Ru at an Cu site in a-Cu50Zr50, mean over sites by PBEsol on r2SCAN geometries (remark: the same calculation in r2SCAN missed its lab check; a learned potential made the glass; some hops end in hardly any well; only 1 site gave a value; sites were chosen for an easy hop of the host's atom) -> Ea(vacancy hop) − Ea(Cu self-hop), from barrier difference minus vacancy binding -0.15 eV